{"compound": "a-Si:H with 10 at.% H (H12Si108 model)", "system": "reaction Si-H + HBr → Si-Br + H2 of one molecule with one Si-H bond, single bond picked as typical, 1.5 Å, attacked Si with H/Si neighbour counts 2/2, leaving H with 1 Si neighbours", "method": "r2SCAN+rVV10", "remark": "this method missed its lab check on reaction energies; a learned potential made the glass; some cells of the glass have a lower form; the molecule splits at another bond first", "reaction free energy (25 °C, 1 bar of each gas, by-product in the gas phase) [eV]": -0.20, "reaction free energy (400 °C, 1 bar of each gas, by-product in the gas phase) [eV]": -0.10, "reaction free energy (900 °C, 1 bar of each gas, by-product in the gas phase) [eV]": 0.00}
{"compound": "ZrSiO4 with an amorphous structure", "system": "reaction Si-O + NH3 → Si-NH2 + H-O of one molecule with one Si-O bond, one reaction site chosen for a low transition state: 1.64 Å bond, attacked Si 4-fold coordinated by O, leaving O linked to 1 Si and 2 Zr, making angles of 100° and 137° with the bond", "method": "r2SCAN+rVV10", "remark": "this method missed its lab check on reaction energies; a learned potential made the glass; other bonds change too; the search is unsure in glasses with a metal", "ΔG_rxn (25 °C, each gas at 1 bar) [eV]": 0.33, "ΔG_rxn (400 °C, each gas at 1 bar) [eV]": 0.94, "ΔG_rxn (900 °C, each gas at 1 bar) [eV]": 1.71}
{"compound": "La2Si2O7 with an amorphous structure", "system": "reaction La-O + H2 → La-H + H-O of one molecule with one La-O bond, at one typical 2.64 Å bond of the attacked LaO8 unit, leaving-group O attached to 1 Si and 3 La, its other bonds at 94°, 98° and 113° to this one", "method": "r2SCAN+rVV10", "remark": "this method missed its lab check on reaction energies; a learned potential made the glass; other bonds change too; the search is unsure in glasses with a metal; the attacked bond doesn't fully break", "ΔG_rxn (25 °C, each gas at 1 bar) [eV]": 1.89, "ΔG_rxn (400 °C, each gas at 1 bar) [eV]": 2.40, "ΔG_rxn (900 °C, each gas at 1 bar) [eV]": 3.06}
{"compound": "amorphous MgSiO3", "system": "reaction Mg-O + HCl → Mg-Cl + H-O of one molecule with one Mg-O bond, at one 1.91 Å bond picked for a low transition state, with the attacked Mg bonded to 5 O, and the leaving O to 1 Si and 2 Mg at angles of 88° and 170° to the bond", "method": "r2SCAN+rVV10", "remark": "this method missed its lab check on reaction energies; a learned potential made the glass; other bonds change too; the search is unsure in glasses with a metal; the molecule falls apart with no barrier; the attacked bond doesn't fully break", "ΔG_rxn (25 °C, each gas at 1 bar) [eV]": -0.75, "ΔG_rxn (400 °C, each gas at 1 bar) [eV]": -0.16, "ΔG_rxn (900 °C, each gas at 1 bar) [eV]": 0.60}
{"compound": "amorphous SrTiO3", "system": "reaction Ti-O + HCl → Ti-Cl + H-O of one molecule with one Ti-O bond, at one 2.12 Å bond picked as typical, with the attacked Ti bonded to 5 O, and the leaving O to 2 Ti and 2 Sr at angles of 97°, 100° and 134° to the bond", "method": "r2SCAN+rVV10", "remark": "this method missed its lab check on reaction energies; a learned potential made the glass; other bonds change too; the search is unsure in glasses with a metal; the molecule falls apart with no barrier", "ΔG_rxn (25 °C, each gas at 1 bar) [eV]": 0.37, "ΔG_rxn (400 °C, each gas at 1 bar) [eV]": 0.98, "ΔG_rxn (900 °C, each gas at 1 bar) [eV]": 1.76}